Simulation summary

Si$_{2}$H$_{6}$* + Cl* → SiH$_{3}$SiH$_{2}$* + HCl* step on Si-terminated NbSi$_{2}$(10$\bar{1}$2) bearing a Cl precoverage of 9.1 atoms per nm², supercell area of 1.53 nm²
functional: r2SCAN+rVV10//rev-vdW-DF2
remark: not checked against measurements; the surface itself rearranges; the layer rearranges into a lower form than its reference; an adsorbed state may be short-lived; it may split as it lands; the layer rearranges into a higher form than its reference, and a lower one may exist; the layer has a lower arrangement that the search missed; the search may have missed a lower arrangement of the layer; may include a further rebuilding of the surface
reaction energy E$_{rxn}$, non-interacting separate adsorbates: 1.48 eV